Computed values

Sn3P2Se6 (space group P-3, trigonal) by PBEsol → calculated E_gap 0.00 eV
Fe2Pt (space group Fd-3m, cubic), tetrahedral spin order by LDA → calculated E_gap 0.00 eV